First-principles data

When Sr$_{5}$Ag$_{2}$O$_{8}$ in I4/mmm is calculated with r²SCAN, the F$_{vib}$(50 K) is 49 meV per atom, the F$_{vib}$(100 K) is 47 meV per atom, the F$_{vib}$(200 K) is 34 meV per atom, the F$_{vib}$(298 K) is 12 meV per atom, the F$_{vib}$(600 K) is -95 meV per atom and the F$_{vib}$(1000 K) is -295 meV per atom.

We ran r²SCAN on YCo2B2 in I4/mmm and found that its intrinsic resistivity at 300 K is 13.0 uOhm cm.

When SrMn(BO$_{3}$)$_{2}$ in R-3 (for T = 300 K) is calculated with r2SCAN+U, the κ$_{L}$ is 9.2 W/(m K), the isotope-pure lattice thermal conductivity (LTC) is 9.2 W/(m K), the κ$_{lat}$ (grain size 100 nm) is 6.0 W/(m K), the phonon thermal diffusivity D$_{ph}$ is 3.8 mm²/s, the volumetric specific heat at constant volume is 2.39 MJ/(m³ K) and the heat-capacity-weighted mean anharmonic linewidth relative to frequency (%) is 1.2.

We ran r²SCAN on SrLaGa$_{3}$O$_{7}$ in Cmm2 and found that its highest thickness-shear piezoelectric coupling K² is 4.9 %, its thin-film piezo coefficient e31f (max.) is 0.66 C m⁻² and its maximum energy harvesting figure of merit is 3.8 GPa.